First-principles data

We ran HSE06 on CsGaSe2 (#15) and found that its computed direct band gap is 3.54 eV.